DFT results

crystal & case & theory & remark & result \\
\hline
F⁻ attack on SiF$_{3}$–OB(OH)$_{2}$ with Si–O bond rupture in water (molecular model of borosilicate glass) & 3 additional explicit water molecules, 1 M etchant, associative mechanism & r²SCAN-D4/SMD//B3LYP-D4 & this method missed its lab check; no saddle was found, so a constrained structure stands in for it & ΔG‡(TS1) vs. separated reactants (Si–F formation, 25 °C) 14.6 kJ mol⁻¹ \\
HF-induced splitting of SiH(GeH$_{3}$)$_{2}$-GeH$_{3}$ (SiGe model cluster) at its Si–Ge bond under aqueous conditions & 3 additional explicit water molecules, 1 M etchant, associative mechanism & ωB97M-V/C-PCM//B3LYP-D4 & this method missed its lab check; in ωB97M-V/SMD it lies below a neighboring minimum, so is no barrier from that side & first transition-state Gibbs energy referenced to infinitely separated reactants (silicon–fluorine bond formation and 2 hydrogen transfers, 25 °C) 98.3 kJ mol⁻¹; relative Gibbs energy of the third transition state (hydrogen transfer, 25 °C, separated reactants = 0) 100.7 kJ mol⁻¹ \\
the aqueous cleavage of the Si-O bond of SiF2-O in the ring SiF2O(SiH2O) (a cluster model of strained SiO2) by water & 3 further explicit waters, in pure water, associative path & ωB97M-V/SMD//B3LYP-D4 & this method missed its lab check; no saddle was found, so a constrained structure stands in for it; in ωB97M-V/SMD it lies below a neighboring minimum, so is no barrier from that side & ΔG‡(TS1) vs. separated reactants (Si–O formation, 25 °C) 23.9 kJ mol⁻¹ \\
wet-chemical scission of the organosilicate low-k model compound Si(OSiH$_{3}$)$_{2}$(CH$_{3}$)–OSiH$_{3}$ at its Si–O bond by HF$_{2}$⁻ plus NH$_{4}$⁺ in aqueous medium & explicit solvation by 3 extra waters, 1 molar etchant in preassociated form, associative channel & ωB97M-V/SMD//B3LYP-D4 & this method missed its lab check; in ωB97M-V/SMD it lies below a neighboring minimum, so is no barrier from that side & ΔG‡(TS1) vs. separated reactants (Si–F formation, 25 °C) 62.3 kJ mol⁻¹; ΔG$_{TS2}$ (Si-O breaking + H transfer, T = 25 °C, relative to the free reactants) 62.9 kJ mol⁻¹ \\